HSE gives a C atom occupying an O lattice site in alpha-tin monoxide (P4/nmm) (remark: this charge state isn't settled) a nearest-neighbour C–Sn distance, charge state 0 of 2.16 angstrom, a carbon displacement from the lattice site in the 0 charge state of 0.03 angstrom, a nearest-neighbour C–Sn distance, charge state -1 of 2.16 angstrom, a carbon displacement from the lattice site in the -1 charge state of 0.02 angstrom, a nearest-neighbour C–Sn distance, charge state -2 of 2.16 angstrom and a carbon displacement from the lattice site in the -2 charge state of 0.02 angstrom.